Calculated properties

According to HSE06, the •Si≡Si3 defect near the Si2N2O/Si(001) interface (1.0 Å into the Si from interface 2, total charge 0, reaction: Si-H + H′2 → Si-H′ + HH′) (remark: one path at one site in one model; this method missed its lab check) has an activation energy of the forward reaction of 1.89 eV, a reverse reaction barrier of 1.89 eV and a ΔE = E_final − E_initial of 0.00 eV.